Simulation summary

Crystal & Space group & Case & Method & Remark & top zone-centre optical mode [cm-1] \\
\hline
Ga2Al3As5 & Cm & at 2 GPa & r2SCAN & without LO-TO splitting & 383 \\